At the DFT-PBEsol level, Mn2Ge (space group I4/mmm) shows a magnetization M of 1.28 μB/atom.

According to OFR2, FeCo (space group Amm2) has a magnetization M of 1.97 μB/atom. Experimentally, FeCo (Pm-3m) has a saturation moment per atom of 2.5 μB (0 K).

According to MS-B86bl, CaFeBiHfO6 (space group R3) (remark: not the ground state) has a magnetization M of 0.50 μB/atom.

At the r²SCAN+rVV10 level, MnPt2Ni2 (space group C2/m) shows a magnetization M of 1.13 μB/atom.

According to DFT (LDA), paramontroseite VO2 (space group Pnma) (+3.6% shear strain between [001] and [100]) has a magnetization M of 0.33 μB/atom.

According to DFT-PBEsol, CoNi3In4 (space group Im-3m) has a magnetization M of 0.14 μB/atom.

According to DFT (r2SCAN), CaCo2O6 (space group P-31m) has a magnetization M of 0.44 μB/atom.

At the HISS level, Au3CoNi2O6 (space group C2/m) (remark: not the ground state) shows a magnetization M of 0.34 μB/atom.

At the DFT (LDA) level, VWS3Se (space group P3m1) (in the unit cell of TaWS3Se) shows a magnetization M of 0.09 μB/atom.

According to LDA+SOC, MnAg2AuS4 (space group I-42m) (biaxially strained by -0.5% in the (001) plane) has a magnetization M of 0.25 μB/atom.

At the hybrid DFT (HSE06) level, WCo5 (space group P-62m) shows a magnetization M of 1.47 μB/atom.

According to DFT (r2SCAN), Fe4Al3 (space group I4/mmm) has a magnetization M of 1.33 μB/atom.